1. oxygen adlayer formed by exposing Mo(110) to 1000 langmuirs of O$_{2}$ at 300 K: the mean of r2SCAN and BEEF-vdW adsorption energy of the last O atoms -3.22 eV, mean O adsorption energy -3.78 eV
2. oxygen on Ti(0001), after 1000 L of O2 at 300 K: r2SCAN (VASP) adsorption energy of the last O atoms -4.74 eV, mean O adsorption energy -5.74 eV